Computed values

compound  symmetry  method  result
La-Mg-Al compound La₄MgAl₂  R3̄m  r2SCAN  average volume per atom 31.0 Å3/atom
β-Li₃CrF₆  -  r2SCAN+U  width of the fully spin-polarized energy window below the VBM 2.14 eV; onset of opposite-spin states above the bottom of the conduction band 0.85 eV
Ag7 F2 S2 Se1  Imm2  r2SCAN  interband imaginary permittivity ε″ at 3 eV 5.8; interband imaginary permittivity ε″ at 5 eV 5.3
rhodium gold silicide (Rh₂AuSi)  P4/mmm  r2SCAN  enthalpy of formation -0.51 eV atom⁻¹